We ran rev-vdW-DF2 on BN (Fmm2) (+1.5% biaxial strain in the (010) plane) and found that its longest N bond length in the first coordination shell is 1.472 angstrom and its relative change in the (010) interplanar spacing is 0.094 %. We ran DFT-PBEsol on Al1 Ga3 N2 P2 (No. 35) ((001) in-plane biaxial strain of +3.6%) and found that its longest N bond length in the first coordination shell is 2.083 angstrom and its relative change in the (001) interplanar spacing is -3.925 %. When Ge5 N8 Si1 (No. 6) (under uniaxial strain of -0.5% in the [010] direction) is calculated with DFT-PBEsol, the longest N bond length in the first coordination shell is 1.873 angstrom and the average strain perpendicular to the loading direction is 0.103 %. We ran DFT-r2SCAN on Al3 Ga2 In1 N6 (No. 8) (under uniaxial strain of +0.5% in the [001] direction) and found that its longest N bond length in the first coordination shell is 2.158 angstrom and its average strain perpendicular to the loading direction is -0.101 %. When Al1 N7 Sc4 Y2 (No. 44) (under uniaxial strain of +3% in the [100] direction) is calculated with DFT-PBE, the longest N bond length in the first coordination shell is 2.423 angstrom and the average strain perpendicular to the loading direction is -0.546 %. We ran rev-vdW-DF2 on Al1 B1 N2 (No. 59) (at 1.5 gigapascals) and found that its longest N bond length in the first coordination shell is 1.542 angstrom and its ΔV/V0 is -2.917 %. We ran DFT-PBEsol on NbMoN2 (Pmm2) (-2.4% biaxial strain in the (001) plane) and found that its longest N bond length in the first coordination shell is 2.182 angstrom and its relative change in the (001) interplanar spacing is 1.533 %. We ran DFT-r2SCAN on Hf5 N6 Zr1 (No. 10) (under uniaxial strain of -1% in the [010] direction) and found that its longest N bond length in the first coordination shell is 2.317 angstrom and its average strain perpendicular to the loading direction is 0.288 %. When Al3 Ga2 N1 P4 (No. 8) ((100) in-plane biaxial strain of -1.5%) is calculated with DFT-PBEsol, the longest N bond length in the first coordination shell is 2.036 angstrom and the relative change in the (100) interplanar spacing is 1.089 %. We ran DFT-PBEsol on Al1 As1 B1 N1 (No. 25) (at 12 gigapascals) and found that its longest N bond length in the first coordination shell is 1.549 angstrom and its ΔV/V0 is -7.383 %. When Ag2 N1 P1 S4 (No. 8) ((001) in-plane biaxial strain of -0.8%) is calculated with PBE+D3(BJ), the longest N bond length in the first coordination shell is 1.649 angstrom and the relative change in the (001) interplanar spacing is 0.926 %. When HfTiN (Cmmm) is calculated with DFT-PBEsol, the longest N bond length in the first coordination shell is 2.212 angstrom. When Sr2CrN3 (P-1) (at 6 GPa) is calculated with DFT-r2SCAN, the longest N bond length in the first coordination shell is 1.865 angstrom and the ΔV/V0 is -5.400 %. We ran DFT-PBE on Hf1 N4 Sn1 Zn2 (No. 7) (under uniaxial strain of +1.5% in the [010] direction) and found that its longest N bond length in the first coordination shell is 2.105 angstrom and its average strain perpendicular to the loading direction is -0.468 %. When Al1 In1 N6 Sc3 Y1 (No. 25) (under uniaxial strain of +0.8% in the [100] direction) is calculated with DFT-PBEsol, the longest N bond length in the first coordination shell is 2.331 angstrom and the average strain perpendicular to the loading direction is -0.169 %. When Hf1 N8 Ti1 Zr6 (No. 10) (under uniaxial strain of +1.5% in the [010] direction) is calculated with DFT-r2SCAN, the longest N bond length in the first coordination shell is 2.318 angstrom and the average strain perpendicular to the loading direction is -0.402 %. When Mo2NbCN2 (Pm) (-1.2% biaxial strain in the (001) plane) is calculated with DFT-PBEsol, the longest N bond length in the first coordination shell is 2.149 angstrom and the relative change in the (001) interplanar spacing is 1.390 %. We ran PBE+D3(BJ) on Al1 B7 N8 (No. 8) (at 4 gigapascals) and found that its longest N bond length in the first coordination shell is 1.537 angstrom and its ΔV/V0 is -11.64 %. We ran DFT-PBEsol on Ge3Si3N8 (Pm) (-2% uniaxial strain along [001]) and found that its longest N bond length in the first coordination shell is 1.846 angstrom and its average strain perpendicular to the loading direction is 0.584 %. We ran DFT-r2SCAN on C1 N1 Nb2 (No. 12) (under uniaxial strain of +4.5% in the [100] direction) and found that its longest N bond length in the first coordination shell is 2.467 angstrom and its average strain perpendicular to the loading direction is -0.939 %. When Al1 B5 N6 (No. 38) is calculated with PBE+D3(BJ), the longest N bond length in the first coordination shell is 1.537 angstrom. When Al2 N5 Sc3 (No. 12) ((100) in-plane biaxial strain of -1.5%) is calculated with DFT-r2SCAN, the longest N bond length in the first coordination shell is 2.295 angstrom and the relative change in the (100) interplanar spacing is 0.742 %. We ran DFT-r2SCAN on ZrTa2NbN4 (Cmmm) (at 1.5 GPa) and found that its longest N bond length in the first coordination shell is 2.231 angstrom and its ΔV/V0 is -0.469 %. We ran DFT-r2SCAN on Hf2ZrNbN4 (Cmmm) (-1.5% uniaxial strain along [001]) and found that its longest N bond length in the first coordination shell is 2.268 angstrom and its average strain perpendicular to the loading direction is 0.424 %.